First-principles data

AgSn2TeS3 (R-3m), 119Sn Mössbauer spectrum; r²SCAN+rVV10; mean isomer shift against CaSnO3 or SnO2: 2.05 mm/s
PdScSn$_{2}$ (I4/mmm), Sn-119 Moessbauer spectrometry; r²SCAN; mean isomer shift against CaSnO3 or SnO2: 2.13 mm/s
LaS$_{6}$Sn$_{3}$ (P2$_{1}$/m), Sn-119 Moessbauer spectrometry; r²SCAN+rVV10; mean isomer shift against CaSnO3 or SnO2: 2.43 mm/s
Sb$_{3}$SeSn$_{4}$ (Cmmm), Sn-119 Moessbauer spectrometry; r²SCAN+rVV10; mean isomer shift against CaSnO3 or SnO2: 2.72 mm/s
AgSn$_{6}$Sr$_{2}$ (Amm2), Sn-119 Moessbauer spectrometry; r²SCAN; mean isomer shift against CaSnO3 or SnO2: 2.22 mm/s
Ca$_{2}$CuPd$_{3}$Sn$_{4}$ (P-4m2), Sn-119 Moessbauer spectrometry; r²SCAN; mean isomer shift against CaSnO3 or SnO2: 1.80 mm/s
AgSnYb (P-6m2), Sn-119 Moessbauer spectrometry; r²SCAN; mean isomer shift against CaSnO3 or SnO2: 1.79 mm/s
Sr3Pd2Sn3 (C2/m), 119Sn Mössbauer spectrum; r²SCAN; mean isomer shift against CaSnO3 or SnO2: 2.07 mm/s
CuScSn$_{2}$ (Cmcm), Sn-119 Moessbauer spectrometry; r²SCAN; mean isomer shift against CaSnO3 or SnO2: 1.93 mm/s
BiSn3S6 (P21/m), 119Sn Mössbauer spectrum; r²SCAN+rVV10; mean isomer shift against CaSnO3 or SnO2: 2.42 mm/s
Ca$_{2}$IrNi$_{3}$Sn$_{4}$ (P-4m2), Sn-119 Moessbauer spectrometry; r²SCAN; mean isomer shift against CaSnO3 or SnO2: 1.69 mm/s
Ce$_{2}$Rh$_{3}$Sn$_{5}$ (Cmc2$_{1}$), Sn-119 Moessbauer spectrometry; r²SCAN; mean isomer shift against CaSnO3 or SnO2: 1.88 mm/s
Ca2Rh4ZnSn3 (P-4m2), 119Sn Mössbauer spectrum; r²SCAN; mean isomer shift against CaSnO3 or SnO2: 1.69 mm/s
Co$_{3}$Li$_{4}$Ni$_{3}$O$_{16}$Sn$_{2}$ (Cm), Sn-119 Moessbauer spectrometry; r²SCAN; mean isomer shift against CaSnO3 or SnO2: 0.29 mm/s
Mg5Sn6 (Immm), 119Sn Mössbauer spectrum; r²SCAN; mean isomer shift against CaSnO3 or SnO2: 2.59 mm/s
Ag4Hg3Sn2Se9 (P1), 119Sn Mössbauer spectrum; r²SCAN+rVV10; mean isomer shift against CaSnO3 or SnO2: 1.72 mm/s